DFT results

When the fluorite CoSi₂(111)/CoSi₂(111) interface (Si termination on both sides) with 11.4 × 10¹⁴ F atoms/cm² (listed from the bottom up, close-packed rows parallel, the two leads aligned) is calculated with DFT (r2SCAN) (remark: an idealized interface; a lower structure may exist), the mean net atomic charge of interlayer F (Bader analysis) is -0.87 e, the smallest distance between an fluorine atom and any silicon atom is 1.59 Å and the smallest distance between an fluorine atom and any cobalt atom is 3.19 Å.